DFT results

We ran HSE06 on r2SCAN+rVV10 geometries on antipolar orthorhombic (Pbca) ZrO$_2$ doped with 6.25 cat.% La, charge-compensated by oxygen vacancies on 1.56% of the O sites (clamped to the polar phase's (111) plane at +2% biaxial strain, in its own lowest orientation, one quasi-random Zr30La2O63 cell) (remark: not checked against measurements) and found that its relative energy with respect to the ferroelectric Pca2_1 film is 2.3 meV per formula unit.
We ran DFT-LDA on m-Hf$_{0.5}$Zr$_{0.5}$O$_2$ (P21/c) (clamped to the polar phase's (011) plane at +3% biaxial strain, in its own lowest orientation, one quasi-random Hf16Zr16O64 cell) (remark: not checked against measurements) and found that its relative energy with respect to the ferroelectric Pca2_1 film is -29.5 meV per formula unit.
When P42/nmc tetragonal Hf$_{0.5}$Zr$_{0.5}$O$_2$, Ba on 6.25% of cation sites, compensating O vacancies on 3.12% of O sites (clamped to the polar phase's (001) plane at 0% biaxial strain, in its own lowest orientation, one quasi-random Hf15Zr15Ba2O62 cell) is calculated with DFT (r2SCAN) (remark: the same calculation in r2SCAN+rVV10 missed its lab check; the tetragonal cell is distorted, and is tetragonal only on average), the relative energy with respect to the ferroelectric Pca2_1 film is 13.9 meV per formula unit.
When polar orthorhombic (Pca21) Hf0.5Zr0.5O2 with Be on 3.12% of the cation sites and compensating vacancies on 1.56% of the O sites (clamped to the polar phase's (111) plane at -2% biaxial strain, in its own lowest orientation, one quasi-random Zr16Hf15BeO63 cell) is calculated with HSE06 on r2SCAN+rVV10 geometries (remark: not checked against measurements), the relative energy with respect to the ferroelectric Pca2_1 film is 0.0 meV per formula unit.